We ran RPBE on rocksalt rubidium fluoride and found that its computed smallest valence-to-conduction band separation at the same k-point is 5.43 eV. In the lab, it shows a band gap of 10.3 eV (NaCl structure).
When tarapacaite (potassium chromate(VI)) is calculated with r2SCAN+rVV10, the static dielectric constant κ is 7. Experiment gives K2CrO4 (Pnma) a static permittivity of 7.3 (293 K).